First-principles data

gaseous AlF(OH)2, name: fluorodihydroxoaluminium by binary-encounter-Bethe (BEB) theory on G0W0 levels//ωB97X-D3(BJ) (remark: not checked against measurements) -> electron energy at the peak of the ionisation cross section 94 eV
gaseous SiMe3(vinyl), name: vinyltrimethylsilane by binary-encounter-Bethe (BEB) theory on G0W0 levels//ωB97X-D3(BJ) (remark: not checked against measurements) -> electron energy at the peak of the ionisation cross section 69 eV
gaseous AlH2(iBu), name: dihydrido(isobutyl)aluminium by binary-encounter-Bethe (BEB) theory on G0W0 levels//ωB97X-D3(BJ) (remark: not checked against measurements) -> electron energy at the peak of the ionisation cross section 67 eV
gaseous SnCl3(acac), name: (acetylacetonato)trichlorotin by binary-encounter-Bethe (BEB) theory on G0W0 levels//ωB97X-D3(BJ) (remark: not checked against measurements) -> electron energy at the peak of the ionisation cross section 74 eV
gaseous SiF3(NCO), name: trifluoro(isocyanato)silane by binary-encounter-Bethe (BEB) theory on G0W0 levels//ωB97X-D3(BJ) (remark: not checked against measurements) -> electron energy at the peak of the ionisation cross section 106 eV
gaseous Me2C=CH2, name: isobutene by binary-encounter-Bethe (BEB) theory on G0W0 levels//ωB97X-D3(BJ) (remark: not checked against measurements) -> electron energy at the peak of the ionisation cross section 72 eV
gaseous H2, name: hydrogen by binary-encounter-Bethe (BEB) theory on G0W0 levels//ωB97X-D3(BJ) (remark: not checked against measurements) -> electron energy at the peak of the ionisation cross section 70 eV
gaseous Sn(O)Me, name: methyloxotin by binary-encounter-Bethe (BEB) theory on G0W0 levels//ωB97X-D3(BJ) (remark: not checked against measurements) -> electron energy at the peak of the ionisation cross section 68 eV
gaseous GaF3(thf), name: trifluoro(tetrahydrofuran)gallium by binary-encounter-Bethe (BEB) theory on G0W0 levels//ωB97X-D3(BJ) (remark: not checked against measurements) -> electron energy at the peak of the ionisation cross section 96 eV
gaseous SiOCl, name: chlorooxosilicon by binary-encounter-Bethe (BEB) theory on G0W0 levels//ωB97X-D3(BJ) (remark: not checked against measurements) -> electron energy at the peak of the ionisation cross section 74 eV
gaseous Zn(NEtMe)2, name: bis(ethylmethylamido)zinc by binary-encounter-Bethe (BEB) theory on G0W0 levels//ωB97X-D3(BJ) (remark: not checked against measurements) -> electron energy at the peak of the ionisation cross section 78 eV
gaseous SiH2Et, name: ethyldihydridosilicon by binary-encounter-Bethe (BEB) theory on G0W0 levels//ωB97X-D3(BJ) (remark: not checked against measurements) -> electron energy at the peak of the ionisation cross section 64 eV